1. gallium nitride (GaN), N self-interstitial neighboring an Al atom occupying a Ga lattice site, charge state 0, C1 symmetry: HSE06 at r2SCAN's lattice bond length N-N (at the defect) 1.352 Å, mean distance from Al to 4 N neighbours (for the defect's Al) 1.885 Å